Computed values

| formula | case | theory | remark | result |
|---|---|---|---|---|
| vitreous As2Se3 | reaction As-Se + HF → As-F + H-Se of one molecule with one As-Se bond, one bond chosen as representative, 2.41 Å long, coordination 3 Se at the attacked As and 2 As at the leaving Se, angle at that Se 94° | r2SCAN+rVV10 | not checked against measurements; a learned potential made the glass | energy of the molecule beside the bond before it reacts (relative to the free gas and the empty glass) -0.45 eV |
| amorphous In-Ga oxide (In:Ga = 1:2) | O atom (neighbours Ga at 1.85 Å (which has 4 O), Ga at 1.92 Å (4 O), In at 2.11 Å (5 O); 2.26 Å from the defect) at an O vacancy (charge +2; the missing O was bonded to 1 In and 2 Ga; nearest metals Ga at 2.0 Å, Ga at 2.3 Å, In at 2.5 Å, Ga at 2.9 Å and Ga at 3.1 Å) | HSE06 ΔSCF on r2SCAN geometries | not checked against measurements; a learned potential made the glass; without the cell's charged background, about 0.2 eV higher per unit of positive charge | core-level O 1s binding-energy shift (relative to its element's mean in the defect-free film) 0.47 eV |
| bare (10-10) face of GaN | surface Ga atom (bonded to 3 N, and to O of the adsorbate; level with the adsorbate-free surface's top heavy atom) beside intact adsorbed W(CO)6, surface coverage 1.01 nm⁻² | r2SCAN ΔSCF on r2SCAN+rVV10 geometries | its lab check passed, but had no case like this; at best metastable, as a reacted form is lower | core-level Ga 2p3/2 binding-energy shift (relative to the substrate's own line) 0.43 eV; initial-state part of the Ga 2p3/2 shift (relative to the substrate's own line) 0.25 eV; final-state (screening) part of the Ga 2p3/2 shift (relative to the substrate's own line) 0.18 eV |
| Si at the Σ7 (111) twist grain boundary in fcc Cu | substituting for Cu, 0.86 solute atoms per nm² | PBEsol + Landauer transport | the same calculation in r2SCAN missed its lab check on pure metals' clean boundaries; the solute changed the boundary's structure; may not be converged | specific resistance added to the clean boundary's 0 fΩ m²; specific resistance 0.106 fΩ m²; mean electron reflection probability 10.6 %; Landauer conductance per area 0.9970 ×10¹⁵ S/m² |